rhombohedral CsRbSn₂O₃ in R3̄m, #166, ε_biax = -1.6% in the (101̄0) plane by hybrid DFT (HSE06) => c 16.07 Å, volumetric mass density 4.816 g cm⁻³, mean distance to the closest neighbouring atom 2.349 Å, minimum first-shell distance around Sn 2.040 Å, longest Sn bond length in the first coordination shell 2.053 Å, lattice strain perpendicular to the (101̄0) planes 0.555 %
Ta2Tl in I4/mmm by HISS => average DOS within approximately ±0.2 eV of the Fermi level 0.483 states/eV per atom, average electron speed at the Fermi level 5.707 10⁵ m/s
cubic TiV₃ in Fm3̄m, #225 by PBEsol+DMFT => highest long-lived on-site d-electron moment in the paramagnetic (PM) phase 0.602 μ_B, maximum equal-time d-shell moment 2.027 μ_B, mass enhancement m*/m 1.427
rhombohedral Ge₃C in R3̄m, #166, (0001) in-plane biaxial strain of +2.4%, no out-of-plane cell relaxation by TM => average DOS within approximately ±0.2 eV of the Fermi level 0.071 states/eV per atom
tetragonal PtPd₅As in P4/mmm, #123 by hybrid DFT (HSE06) (remark: doubtful: it includes the strain energy of another functional's geometry) => ΔH_f -0.33 eV per atom
hexagonal Sc₆Se₅S in P6̄2m, #189 by r2SCAN+rVV10 => average DOS within approximately ±0.4 eV of the Fermi level 0.634 states/eV per atom
tetragonal SrSeO₄ in I4₁/a, #88 by r2SCAN+D4 => calculated direct band gap 4.693 eV
Ni6In5Sn in R32, +0.75% shear strain between [0001] and [1-100] by AM05 => calculated energy gap 0.00 eV
trigonal Li₂SnF₆ in P3̄1m, #162 by SevenNet-0+D3(BJ) (machine-learned potential) => ΔH_f -2.77 eV per atom
tetragonal AgGaCl₄ in I4̄, #82 by DFT (PBEsol) (remark: doubtful: two programs disagree under PBEsol) => harmonic average of the effective mass of holes over crystal directions 7.568 m0
monoclinic Ti₁₀CdIn in C2/m, #12 by PBEsol+DMFT => highest long-lived on-site d-electron moment in the paramagnetic (PM) phase 0.596 μ_B, maximum equal-time d-shell moment 1.771 μ_B, mass enhancement m*/m 1.362
trigonal Mg₂Y₃Zn in P3̄m1, #164 by DFT (r2SCAN) => e-ph resistivity at 300 K (I ∥ ab) 51.07 uOhm cm, c-axis electron-phonon resistivity at 300 K 55.19 uOhm cm, electron-phonon coupling constant λ 0.513, conduction-electron mean free path at 300 K 2.939 nm